First-principles data

RbTlSn2Cl6 (R3); PBEsol; bulk modulus 12 GPa
HfPbGe$_2$O$_8$ (Cmm2); PET-MAD-S 1.6 (machine-learned potential); bulk modulus 205 GPa
ordered Mg$_{0.25}$Zn$_{0.75}$S$_{0.25}$Te$_{0.75}$ (R3m); PBEsol; bulk modulus 50 GPa
PbSi4C3Ge2 (Cm); PET-OMAD-S (machine-learned potential); bulk modulus 121 GPa
CdPbPAs (I2$_1$2$_1$2$_1$); PBEsol; bulk modulus 52 GPa
Ta$_4$ZnC$_2$S (P$\bar{6}$m2); SevenNet-0 (machine-learned potential); bulk modulus 170 GPa
Sr$_2$YAgSe$_4$ (strontium yttrium silver selenide) (P2/m); PET-OMAD-S (machine-learned potential); bulk modulus 53 GPa
InAlS$_3$ (indium aluminum sulfide) (Cmc2$_1$); LDA; bulk modulus 42 GPa
SrPtAl3 (I4mm); HSE06; bulk modulus 79 GPa
MgRhCu$_2$ intermetallic (P4/mmm); PBEsol; bulk modulus 144 GPa
ordered AlP$_{0.2}$As$_{0.8}$ (I$\bar{4}$m2); PET-OMAD-S (machine-learned potential); bulk modulus 70 GPa
ordered LiBeP$_{0.5}$Sb$_{0.5}$ (P4mm); PET-OMAD-S (machine-learned potential); bulk modulus 53 GPa
Ti$_3$Rh$_2$Pt intermetallic (P4/mmm); PET-MAD-S 1.6 (machine-learned potential); bulk modulus 165 GPa
ordered Cr$_4$Al$_{0.5}$In$_{0.5}$ (P$\bar{1}$); PBEsol (remark: not the ground state; doubtful: it relaxed to a cell whose proportions differ from the given one's by over 8%); bulk modulus 226 GPa
Sc$_3$S$_2$ (scandium sulfide) (R$\bar{3}$m); LDA; bulk modulus 98 GPa
TaAg$_2$In intermetallic (P4mm); PET-OMAD-S (machine-learned potential); bulk modulus 121 GPa
TlSbTeO$_6$ (P312); MACE-MPA-0 (machine-learned potential); bulk modulus 54 GPa
Ta$_5$Pb intermetallic (Cmmm); PET-OMAD-S (machine-learned potential); bulk modulus 176 GPa
Y$_2$LuAuZn$_2$ intermetallic (P$\bar{3}$m1); PET-OMat-S (machine-learned potential); bulk modulus 70 GPa
ordered BaAs$_{0.5}$P$_{3.5}$ (P1); PET-OMAD-S (machine-learned potential); bulk modulus 26 GPa
Ti3Cu (I4/mmm); EAM (force field) (remark: doubtful: it relaxed to a cell whose proportions differ from the given one's by over 8%); bulk modulus 103 GPa
Ru4NiPd3Si4 (I-42m); PET-OMat-S (machine-learned potential) (remark: doubtful: the cell is unstable against strain in DFT); bulk modulus 185 GPa
AgCuAl$_6$ intermetallic (Fm$\bar{3}$m); HSE06; bulk modulus 90 GPa
CsNaMgO$_2$ (cesium sodium magnesium oxide) (C2/c); PBEsol; bulk modulus 52 GPa